Calculated properties

We ran PET-OMat-S (machine-learned potential) on CuAu2SbSe4 [I-4] (remark: doubtful: the cell and its end members may not have kept one structure) and found that its mixing enthalpy with respect to I-42m Cu3SbSe4 and I-42m Au3SbSe4 is 4.540 meV/atom.